Crystal & Symmetry & Theory & Remark & Energy of formation [eV/atom] \\
\hline
Ta4GeAlC2 & P-6m2 & LDA & doubtful: it includes the strain energy of another functional's geometry & -0.55 \\
Sc2InAlO6 & R3 & SevenNet-0 (machine-learned potential) & - & -2.90 \\
rhombohedral ScSbSe$_2$Te & R3m & SevenNet-l3i5+D3(BJ) (machine-learned potential) & - & -0.84 \\
tetragonal Sr$_2$NbTiO$_6$ & I4/m & PBE & - & -3.04 \\